DFT results

PBE gives an O-for-H substitution in BaGa₂H₂ [P-3m1] (sublattice concentration 1/12) a lattice parameter a of 4.530 Å, a cell length c of 5.144 Å, a mean nearest-neighbor distance d_NN of the dopant site of 1.936 Å and a per-atom volume change ΔV/V_0 of 3.122 %.

Measurements on LaNbO4 (monoclinic, C2/c) find a density of 5.906 g/cm³ (powder, X-ray density, XRD unit cell). PBE gives LaNbO4 [I41/a] a lattice parameter a of 5.434 Å, a cell length c of 11.74 Å, a volumetric mass density of 5.664 g/cm^3, an average nearest-neighbor distance of 1.983 Å and a minimum distance between any two atoms of 1.876 Å.

PBE predicts that a Nb-for-Ge substitution (site 1 of 2) in ordered Hf₀.₅Zr₀.₅GeO₄ [I-4] (sublattice concentration 1/4) has a lattice parameter a of 4.962 Å, a cell length c of 10.59 Å, a doped-site bond distance d_avg, averaged over the 4 nearest neighbours of 1.949 Å and a per-atom volume change ΔV/V_0 of 2.021 %.

In experiments on TiPd3 (P63/mmc), a = 5.48 Å (hexagonal). PBE predicts that D024 TiPd₃ has a lattice parameter a of 5.550 Å, a cell length c of 9.055 Å, a volumetric mass density of 10.09 g/cm^3, an average nearest-neighbor distance of 2.773 Å and a minimum distance between any two atoms of 2.772 Å.

PBE predicts that a Sn-for-Zr substitution (site 3 of 3) in ordered Hf₀.₁₂₅Zr₀.₈₇₅N [I4/mmm] (7.14% Sn doping) has a lattice parameter a of 4.615 Å, a cell length c of 18.44 Å, a doped-site bond distance d_avg, averaged over the 6 nearest neighbours of 2.357 Å and a per-atom volume change ΔV/V_0 of 1.631 %.

PBE+D3(BJ) predicts that Zn substituting for Ga (site 4 of 4) in Ga4Te2SeS [P3m1] (1 in 16) has a lattice parameter a of 3.864 Å, a cell length c of 16.24 Å, a doped-site bond distance d_avg, averaged over the 4 nearest neighbours of 2.558 Å and a per-atom volume change ΔV/V_0 of -1.253 %.

PBEsol predicts that a Cl-for-O substitution in Ni₃O₄ [I4₁/amd] (sublattice concentration 1/16) (remark: doubtful) has a lattice parameter a of 5.745 Å, a cell length c of 8.137 Å, a doped-site bond distance d_avg, averaged over the 4 nearest neighbours of 2.240 Å and a per-atom volume change ΔV/V_0 of 3.768 %.

r2SCAN gives CrMnSb2 [Pnnm] a lattice parameter a of 6.008 Å, a b-axis lattice constant of 7.024 Å and a cell length c of 4.074 Å.